Computed values

When intermetallic BaGa4 in No. 139 is calculated with r2SCAN, the ⟨v_F²⟩^(1/2) is 0.86 ×10⁶ m/s, the logarithmic average phonon frequency ω_log is 13 meV, the root-mean-square phonon energy ħω_2 weighted by electron–phonon coupling is 15 meV, the λ⟨ω²⟩ is 99 meV², the λ-weighted median phonon energy is 14 meV and the ħω_max is 25 meV. We ran r2SCAN+rVV10 on Ca2SnS4 in Cmmm (at 300 K) and found that its median mean free path of heat carriers is 26 nm, its κ-weighted median phonon speed is 2.7 km/s and its median heat-carrier lifetime is 10 ps.